Formula & Case & Theory & Remark & Result \\
\hline
Ru (0001), bare & reaction Hf(NMe2)4 → C8H23HfN4* + H* (by C-H scission; Hf(NMe2)4 = tetrakis(dimethylamido)hafnium) at a full inhibitor layer of trichloro(propyl)silane (bound by Si(nPr)Cl3 → SiC3H7Cl* + 2 Cl*; 1.3 per nm²), 1.57 nm² cell & r²SCAN+rVV10 & not checked against measurements & transition-state energy (relative to the separated reactants) -1.40 eV; activation barrier (from the adsorbed state) 0.43 eV; shift of the transition-state energy by the inhibitor (inhibited less uninhibited surface, each at its best site) 2.18 eV; reaction energy (from the separated reactants to the adsorbed products) -2.25 eV \\
amorphous In-Ga-O with In:Ga = 3:1 & O atom (bonded to 3 Ga; 3.33 Å from the defect) at an O vacancy holding one H (charge -1; as H on metal; the missing O was bonded to 1 In and 2 Ga; nearest metals Ga at 1.8 Å, In at 2.0 Å, Ga at 2.7 Å, Ga at 3.0 Å and Ga at 3.5 Å) & HSE06 on r²SCAN geometries & such values missed their lab check; a learned potential made the glass; it may ionize in a larger cell; metals trap two of the electrons, and in HSE06 such forms are almost never as stable as charge +1 & quadrupole coupling C_Q of ¹⁷O 6.75 MHz \\